{"formula": "amorphous InGaZnO4", "case": "Ga atom (neighbours O at 1.83, 1.86, 1.86 and 1.87 Å; nearest metal Zn at 2.81 Å; 2.53 Å from the defect) at interstitial H (charge 0; as H on metal; nearest metals Zn at 2.0 Å, Ga at 2.3 Å, Ga at 2.5 Å, Zn at 2.6 Å and Zn at 2.7 Å)", "xc": "HSE06 on r2SCAN geometries", "remark": "a learned potential made the glass; the structure isn't a minimum in HSE06; this form is never the stable one in HSE06", "atomic s spin population ρs in the PAW sphere [electrons]": -0.002, "atomic p spin population (PAW sphere) [electrons]": -0.002, "local d spin magnetization in the PAW sphere [electrons]": 0.001}